| Crystal | Symmetry | Case | Functional | Remark | Result |
|---|---|---|---|---|---|
| Zn₃Cd₃SeTe₅ | P3m1 | - | LDA | - | volume per atom 29.1 A^3/atom |
| Zr₂AgAuZn₂ | P-6m2 | at 7.5 GPa | SOGGA | - | volume per atom 16.2 A^3/atom |
| Sc₂AsTe | P6₃/mmc | -3% biaxial strain in the (0001) plane | TM | - | calculated band-gap energy 0.00 eV |
| SrNiSeO₆ | P312 | at 2 GPa | PET-MAD-S 1.6 (machine-learned potential) | - | volume per atom 12.1 A^3/atom |
| InAl₃As₂Sb₂ | R3m | - | DD-PBE0 | - | calculated band-gap energy 0.91 eV |
| Mg₂Zn₂STe₂Se | Pm | - | PET-OMAD-S (machine-learned potential) | - | volume per atom 26.4 A^3/atom |
| CoAg₅ | Cmmm | on the lattice of PtAg5 | PET-OMat-S (machine-learned potential) | without LO-TO splitting | ω_max(Γ) 160 cm-1 |
| NbAl | P6₃/mmc | - | MS-B86bl | - | calculated band-gap energy 0.00 eV |